1. MoN in P6$_3$/mmc, (10$\bar{1}$0) facet, 7.4 Å thick film: PBE surface energy 2.0 J/m²
2. ramsdellite MnO2 in Pnma, (100) surface, 18.1 Å film: MACE-MPA-0 (machine-learned potential) (remark: not the ground state) surface energy 0.9 J/m²
3. CoTiZrSi$_2$ in I$\bar{4}$m2, (100) facet, 5.7 Å thick film: PET-OMat-S (machine-learned potential) surface energy 1.9 J/m²
4. InAl2 in P-3m1, (10-10) surface, 8.0 Å film: PET-MAD-S 1.6 (machine-learned potential) surface energy 0.6 J/m²